First-principles data

PET-OMAD-S (machine-learned potential) run on Zr4Mg3 (#176) finished: formation energy = 0.02 eV/atom
DFT (PBEsol) run on Al5Ta4 (#139) finished: formation energy = -0.23 eV/atom
PET-OMat-S (machine-learned potential) run on Sn6InNi4 (#121) finished: formation energy = -0.12 eV/atom
mBEEF run on SnSi7GeC (#8) (remark: doubtful: it includes the strain energy of another functional's geometry) finished: formation energy = 0.21 eV/atom
mBEEF run on Zr6N6TeS2 (#162) (remark: doubtful: it includes the strain energy of another functional's geometry) finished: formation energy = -1.76 eV/atom
HSE06 hybrid DFT run on La8CuSn2 (P-1) (remark: doubtful: it includes the strain energy of another functional's geometry) finished: formation energy = -0.38 eV/atom
AM05 run on NiLaSi2 (#166) (remark: doubtful: it includes the strain energy of another functional's geometry) finished: formation energy = -0.82 eV/atom
HSE06 hybrid DFT run on Ni2PtCo3 (#12) (remark: doubtful: it includes the strain energy of another functional's geometry) finished: formation energy = -0.21 eV/atom
vdW-DF run on orthorhombic CaGeO3 perovskite (remark: doubtful: it includes the strain energy of another functional's geometry) finished: formation energy = -2.23 eV/atom; vs measured: CaGeO3 (triclinic, P-1): formation enthalpy -1285.3 kJ/mol (298 K)
DFT (PBEsol) run on Mg2Sr3 (#123) finished: formation energy = -0.05 eV/atom
HSE06 hybrid DFT run on Ir2Mn3CrTi6 (#38) finished: formation energy = -0.26 eV/atom
r2SCAN meta-GGA run on Tl2LaAcTe4 (#10) finished: formation energy = -1.36 eV/atom
r²SCAN+D3(BJ)+SOC run on AlLa3Mg (#63) finished: formation energy = -0.19 eV/atom
r2SCAN meta-GGA run on Mg4As3P5 (P1) finished: formation energy = -0.43 eV/atom
rVV10 run on VZr2S4Te2 (#8), two-dimensional structure, 1 layer finished: formation energy = -1.06 eV/atom
DFT (PBEsol) run on HfTiMo2N2 (Imma) finished: formation energy = -1.20 eV/atom